- Cu4 adsorbed on NH2-terminated α-cristobalite SiO2(101) with 4.9 groups per nm², minimum-energy surface-parallel geometry: r2SCAN+rVV10 (remark: may include a change of the surface itself; the surface is metastable, as it has a lower form; the flat form isn't level) minimum Cu-Cu interatomic distance in the cluster 2.27 Å, shortest distance to a surface N atom 2.05 Å, Bader net charge on the supported cluster (positive = electron-deficient) -0.09 e, total Hirshfeld spin moment of the cluster 0.0 Bohr magnetons, adhesion energy of the cluster to the support, without cluster relaxation energy (positive = attractive) 2.64 eV